Compound & Space group & measured & Method & Highest polar LO phonon frequency [cm⁻¹] \\
\hline
B$_{6}$Co$_{4}$O$_{13}$ & I$\bar{4}$3m & - & r2SCAN+U and HSE06 & 1177 \\
cubic potassium manganese fluoride & - & - & r2SCAN+U and HSE06 & 505 \\
S$_{2}$Sc$_{2}$Te & Immm & - & r2SCAN and r2SCAN+rVV10 & 416 \\
silica (SiO$_{2}$) & I$\bar{4}$3m & - & r2SCAN meta-GGA & 1230 \\
CoO$_{14}$S$_{2}$Sm$_{2}$Te$_{2}$ & P$\bar{1}$ & - & r2SCAN+U and HSE06 & 1228 \\
FO$_{3}$ScTe & Pnna & - & r2SCAN meta-GGA & 839 \\
half-Heusler HfIrSb & F$\bar{4}$3m & - & r2SCAN meta-GGA & 204 \\
4H-aluminum nitride & - & AlN (hexagonal, P63mc): zone-centre LO phonon 890 cm⁻¹ (single crystal, A1, infrared spectroscopy) & r2SCAN meta-GGA & 917 \\